Au3Mg [I4/mmm, tetragonal], at the lattice parameters of TiAu3 | HISS | N(E) within ~0.2 eV of EF: 0.230 states/eV per atom | ⟨vF⟩: 15.58 10⁵ m/s
PdMoGeSi [Pmn2_1, orthorhombic] | optB86b-vdW | N(E) within ~0.2 eV of EF: 0.727 states/eV per atom
Al3Cd2Sr [P6/mmm, hexagonal] | DFT (LDA) | N(E) within ~0.2 eV of EF: 0.435 states/eV per atom
Au4Ag4Ge [I4/mmm, tetragonal] | optB88-vdW (remark: doubtful) | N(E) within ~0.2 eV of EF: 0.264 states/eV per atom